When CsRbNiI5 (#44) is calculated with r2SCAN meta-GGA (remark: doubtful), the hole effective mass (harmonic mean over directions) is 0.858 m_0.
When ZnN2O6 (#205) (-1.6% uniaxial deformation along [110]) is calculated with DFT (PBEsol), the hole effective mass (harmonic mean over directions) is 3.420 m_0, the strain energy Es is 0.481 meV atom⁻¹ and the uniaxial stress σ (positive in tension) is -0.598 GPa.
When Ag6AsPS8 (Pm) is calculated with MS0, the hole effective mass (harmonic mean over directions) is 0.975 m_0.
We ran DFT-LDA on C3S (#140) (remark: doubtful) and found that its hole effective mass (harmonic mean over directions) is 1.166 m_0.
We ran DFT-LDA on Hf2GeSiO8 (#115) ((001) plane strained biaxially by +1.5%) and found that its hole effective mass (harmonic mean over directions) is 2.977 m_0.
We ran GLLB-SC on HfSiC2 (P63mc) (remark: doubtful) and found that its hole effective mass (harmonic mean over directions) is 1.318 m_0.
When C3H20N4O10 (Fmm2) (at 2 GPa) is calculated with vdW-DF3-opt2 (remark: doubtful), the hole effective mass (harmonic mean over directions) is 5.319 m_0.
When CdPb4SeTe4 (#44) is calculated with r²SCAN+rVV10 (remark: doubtful), the hole effective mass (harmonic mean over directions) is 0.179 m_0.